| Formula | Method | Remark | E<sub>a</sub> for hopping along the fast-diffusion direction [eV] |
|---|---|---|---|
| single Cu adatom on a pseudomorphic Ru overlayer two atomic layers thick on Cu(111) | RPBE | not checked against measurements; the adatom is partly embedded, or the surface buckles under it; probably depends on the cell's size; the added element's arrangement is assumed | 0.859 |